Simulation summary

amorphous carbon-doped silicon oxide (SiCOH) with a methyl/Si molar ratio of one third (represented by Si30C10O55H30), one triplet O2 molecule, at the bottleneck of one simulation cell, in a ring of 11 Si and 11 O, centered 1.31 Å from the nearest atom of the unperturbed glass, shortest contact O–H 2.35 Å by r2SCAN+rVV10 (remark: the glass is a bond-switching model; the search can miss sites where the gas takes an electron or reacts) -> length of the hop over the barrier 4.1 Å, largest net move of an atom of the glass in the hop over the barrier 1.4 Å, barrier of that single hop from its shallower side (at coarser settings) 0.02 eV, barrier of that single hop from its deeper side (at coarser settings) 0.50 eV